Computed values

Cd2SSe (I-42d, no. 122) by HSE06 => computed smallest direct gap 1.740 eV
Na2FrP (Pmmn, no. 59), (100) surface plane, 5.0-Å-thick slab by HSE12s => computed smallest direct gap 0.729 eV
LaOAt (P4/nmm, no. 129) by mTASK => computed smallest direct gap 4.481 eV
Al2GaInP4 (I-42m, no. 121), (100) surface plane, 8.4-Å-thick slab by r2SCAN => computed smallest direct gap 1.318 eV
SnSr2S3 (C2/c, no. 15), (001) surface plane, 11.9-Å-thick slab by HSE06 => computed smallest direct gap 2.494 eV
ZnMg4Se5 (R3m, no. 160), (11-20) surface plane, 8.3-Å-thick slab by SCAN => computed smallest direct gap 3.040 eV
Au4Si, film with its surfaces parallel to the (110) planes, around 8 angstroms thick, outermost gold swapped out for copper by MS-PBEl => computed smallest direct gap 0.350 eV
TaLiO2 (P6_3/mmc, no. 194) by HSE06 => computed smallest direct gap 2.697 eV, hole mass (harmonic mean over directions) 0.634 m_e
SnFr2I4 (I4/mmm, no. 139) by HISS+SOC => computed smallest direct gap 1.244 eV, hole mass (harmonic mean over directions) 0.145 m_e
CaSr4O5 (I4/m, no. 87), (001) surface plane, 7.6-Å-thick slab by PBEsol => computed smallest direct gap 2.577 eV
CsAgCl2 (P4/nmm), (100) surface, 5.0 Å film by HSE06 => computed smallest direct gap 4.277 eV
Cd2SPo (I-42d) by r2SCAN => computed smallest direct gap 0.421 eV